## orthorhombic V3Al4 (Immm)
HSE06 results
computed bandgap energy: 0.00 eV

## orthorhombic BaCa2O3 (Immm), with the lattice vectors of BaSr2O3
HSE06 results
computed bandgap energy: 3.92 eV